DFT results

According to r2SCAN, InAlPBi (R3m) has a near-Fermi-level density of states (DOS, window half-width ≈ 0.2 eV) of 0.133 states/eV per atom.
At the r2SCAN+rVV10 level, ordered Ba₀.₅Ca₀.₅NbO₃ (P4/mmm) (-4.5% biaxial (001) strain at constant perpendicular cell length) (remark: doubtful) shows a near-Fermi-level density of states (DOS, window half-width ≈ 0.2 eV) of 0.226 states/eV per atom.
According to PBEsol, Sr2FeTeO6 (Fm-3m) (remark: doubtful) has a near-Fermi-level density of states (DOS, window half-width ≈ 0.2 eV) of 0.295 states/eV per atom and a spin polarization ratio near the Fermi energy of -91.90 %.
At the PBE level, Fe₃Co₂Pt (P4/mmm) shows a near-Fermi-level density of states (DOS, window half-width ≈ 0.2 eV) of 0.730 states/eV per atom, a spin polarization ratio near the Fermi energy of -57.07 % and a maximum local spin moment of 2.864 Bohr magnetons.
According to r2SCAN, ditantalum silicide (I4/mcm) (+3% (100) biaxial strain) has a near-Fermi-level density of states (DOS, window half-width ≈ 0.2 eV) of 0.485 states/eV per atom.
According to PBE, fcc calcium metal (Fm-3m) has a near-Fermi-level density of states (DOS, window half-width ≈ 0.2 eV) of 1.309 states/eV per atom, a Fermi velocity averaged over the Fermi surface of 3.841 10⁵ m/s, a direction-averaged Drude plasma frequency of 4.250 eV and an orientation-averaged ρλ product of 12.00 10⁻¹⁶ Ω m².
Experimentally, Pb (Fm-3m) has a shear modulus of 5.59 GPa (fcc), a Young's modulus of 16 GPa (fcc, 298 K), a C11 of 46.6 GPa (fcc) and a C12 of 41 GPa (fcc, single crystal). According to LDA, fcc elemental lead has a near-Fermi-level density of states (DOS, window half-width ≈ 0.2 eV) of 0.476 states/eV per atom, a Fermi velocity averaged over the Fermi surface of 14.78 10⁵ m/s, a Hill-averaged shear modulus GH of 9.38 GPa, a VRH Young's modulus of 26.40 GPa, a C11 of 52.96 GPa and a C12 of 44.86 GPa.
At the PBEsol level, BeZn₂ (Amm2) shows a near-Fermi-level density of states (DOS, window half-width ≈ 0.2 eV) of 0.195 states/eV per atom.
According to RPBE, gold (Im-3m) (remark: doubtful) has a near-Fermi-level density of states (DOS, window half-width ≈ 0.2 eV) of 0.296 states/eV per atom.
According to LAK, W2CoAg (Pmmm) (on the lattice of Ru2CoAg) has a near-Fermi-level density of states (DOS, window half-width ≈ 0.2 eV) of 0.525 states/eV per atom, a Fermi velocity averaged over the Fermi surface of 4.302 10⁵ m/s, a spin polarization ratio near the Fermi energy of 6.87 % and a maximum local spin moment of 1.558 Bohr magnetons.
According to LDA, ordered W₀.₅Mo₀.₅Ge₀.₅Si₁.₅ (Cm) (+2% (001) biaxial strain) has a near-Fermi-level density of states (DOS, window half-width ≈ 0.2 eV) of 0.147 states/eV per atom.
According to PBE, LaRu3Si2 (P6/mmm) has a near-Fermi-level density of states (DOS, window half-width ≈ 0.2 eV) of 0.996 states/eV per atom.
According to LDA, Sc₂Nb₂CN₃ (R-3m) (-2% (0001) biaxial strain) has a near-Fermi-level density of states (DOS, window half-width ≈ 0.2 eV) of 0.353 states/eV per atom.
At the PBEsol level, TaNbW2 (P2/m) shows a near-Fermi-level density of states (DOS, window half-width ≈ 0.2 eV) of 0.682 states/eV per atom.
According to r2SCAN, a sheet of TiSe2 has a near-Fermi-level density of states (DOS, window half-width ≈ 0.2 eV) of 0.179 states/eV per atom.
According to optB86b-vdW, ZrTa (P-3m1) has a near-Fermi-level density of states (DOS, window half-width ≈ 0.2 eV) of 1.547 states/eV per atom and a Fermi velocity averaged over the Fermi surface of 2.895 10⁵ m/s.
According to LDA, AuAgSn₃ (C2) (remark: doubtful) has a near-Fermi-level density of states (DOS, window half-width ≈ 0.2 eV) of 0.426 states/eV per atom.
According to WC, HfNiTi2Si4 (P4/mmm) has a near-Fermi-level density of states (DOS, window half-width ≈ 0.2 eV) of 0.576 states/eV per atom.
At the PBE+D2 level, Fe₃ZnC (Pm-3m) shows a near-Fermi-level density of states (DOS, window half-width ≈ 0.2 eV) of 0.692 states/eV per atom, a spin polarization ratio near the Fermi energy of -74.15 % and a maximum local spin moment of 1.344 Bohr magnetons.
According to PBEsol, PdCdSi (Fmmm) has a near-Fermi-level density of states (DOS, window half-width ≈ 0.2 eV) of 0.336 states/eV per atom.
At the PBEsol level, Sn₂Zn₃SSe₄ (Cm) shows a near-Fermi-level density of states (DOS, window half-width ≈ 0.2 eV) of 0.150 states/eV per atom.
At the PBEsol level, MnRu₃Pt₂Pd₂ (Pmmm) (remark: not the ground state) shows a near-Fermi-level density of states (DOS, window half-width ≈ 0.2 eV) of 1.201 states/eV per atom, a spin polarization ratio near the Fermi energy of 19.86 % and a maximum local spin moment of 1.943 Bohr magnetons.
At the PBE level, ZrTaWSi₆ (P2) shows a near-Fermi-level density of states (DOS, window half-width ≈ 0.2 eV) of 0.312 states/eV per atom.
According to PBE+D3, Ag₃Cd₃Sn₂ (Pmm2) (+0.75% shear deformation between [001] and [100]) has a near-Fermi-level density of states (DOS, window half-width ≈ 0.2 eV) of 0.312 states/eV per atom.